Computed values

[DFT-r2SCAN] Nb2O3F3 (R-3m): lightness (L*) = 20, a* value = 35, CIELAB b* (+ yellow, − blue) = -17, chroma in the CIE L*a*b* colour space = 39
[DFT-r2SCAN] intermetallic YRh2Sn (P4/mmm, No. 123): lightness (L*) = 79, a* value = -2, CIELAB b* (+ yellow, − blue) = 14, chroma in the CIE L*a*b* colour space = 14
[DFT-r2SCAN] BaSr2Mg2In2 (R-3m): lightness (L*) = 77, a* value = 1, CIELAB b* (+ yellow, − blue) = 4, chroma in the CIE L*a*b* colour space = 4
[DFT-r2SCAN] intermetallic BaNiRhZn (R3m, No. 160): lightness (L*) = 75, a* value = 1, CIELAB b* (+ yellow, − blue) = -2, chroma in the CIE L*a*b* colour space = 2
[DFT-r2SCAN] Y2TaPt4Si3 (P-4m2): lightness (L*) = 70, a* value = 0.00, CIELAB b* (+ yellow, − blue) = -2, chroma in the CIE L*a*b* colour space = 2
[DFT-r2SCAN] intermetallic NiZnGa (Pmmm, No. 47): lightness (L*) = 70, a* value = 12, CIELAB b* (+ yellow, − blue) = 6, chroma in the CIE L*a*b* colour space = 13
[DFT-r2SCAN] intermetallic Ga5Sn4 (I4/mmm, No. 139): lightness (L*) = 95, a* value = 0.00, CIELAB b* (+ yellow, − blue) = -1, chroma in the CIE L*a*b* colour space = 1
[DFT-r2SCAN] intermetallic Ta2NbPt (P42/mmc, No. 131): lightness (L*) = 84, a* value = 0.00, CIELAB b* (+ yellow, − blue) = -3, chroma in the CIE L*a*b* colour space = 3